We ran r²SCAN + transition-state theory on H_i in amorphous InGaZnO4 (simulation cell of 168 atoms, sample ID 2) (remark: a learned potential made the glass; the activation energy is too high, to judge by measurements) and found that its log D (base 10, D in cm²/s) for the +1 charge state at 100 °C is -17.2, its log D (base 10, D in cm²/s) for the +1 charge state at 200 °C is -13.9, its log D (base 10, D in cm²/s) for the +1 charge state at 300 °C is -11.8 and its log D (base 10, D in cm²/s) for the +1 charge state at 400 °C is -10.4.

When oxygen vacancy (V_O) in amorphous gallium zinc oxide with Ga:Zn = 1:5 (simulation cell of 150 atoms, sample ID 2) is calculated with r²SCAN + transition-state theory (remark: a learned potential made the glass; not checked against measurements), the log D (base 10, D in cm²/s) for the +2 charge state at 100 °C is -24.6, the log D (base 10, D in cm²/s) for the +2 charge state at 200 °C is -19.6, the log D (base 10, D in cm²/s) for the +2 charge state at 300 °C is -16.4 and the log D (base 10, D in cm²/s) for the +2 charge state at 400 °C is -14.1.

When H interstitial in an amorphous Ga-Zn mixed oxide (Ga:Zn = 2:1 by moles of metal) (sample-averaged) is calculated with HSE06 + transition-state theory with r²SCAN prefactors (remark: a learned potential made the glass; the activation energy is too high, to judge by measurements), the log10 D (cm²/s) at 100 °C, EF at the CBM, with trapping in charge state -1 is -19.0, the log10 D (cm²/s) at 200 °C, EF at the CBM, with trapping in charge state -1 is -15.2, the log10 D (cm²/s) at 300 °C, EF at the CBM, with trapping in charge state -1 is -12.8 and the log10 D (cm²/s) at 400 °C, EF at the CBM, with trapping in charge state -1 is -11.1.

When O-vacancy defect in a-In-Ga-Zn-O of metal composition In:Ga:Zn = 3:1:2 (atomic) (simulation cell of 168 atoms, sample ID 6) is calculated with DD-PBE0 + transition-state theory with r²SCAN prefactors (remark: a learned potential made the glass; not checked against measurements; corrected for the glass's own relaxation; a lower path may be missing), the log D (base 10, D in cm²/s) for the +2 charge state at 100 °C is -20.5, the log D (base 10, D in cm²/s) for the +2 charge state at 200 °C is -16.4, the log D (base 10, D in cm²/s) for the +2 charge state at 300 °C is -13.8 and the log D (base 10, D in cm²/s) for the +2 charge state at 400 °C is -11.9.